crystal, symmetry, theory, result
ZnCdHg2S3Se, Pmm2, PBE, mean Zn–neighbor distance (4 nearest neighbors) 2.398 angstrom
Mg₃ZnGe₂Si₂N₈, P1, PBE, mean Zn–neighbor distance (4 nearest neighbors) 2.064 angstrom
Zn₃CdS₂Se₂, Fmm2, PBE, mean Zn–neighbor distance (4 nearest neighbors) 2.429 angstrom
Cd3Mg3Zn2S5Se3, Cm, PBE, mean Zn–neighbor distance (4 nearest neighbors) 2.435 angstrom; mean Mg–neighbor distance (4 nearest neighbors) 2.517 angstrom
MgZn₂O₃, Ama2, PBE, mean Zn–neighbor distance (4 nearest neighbors) 2.004 angstrom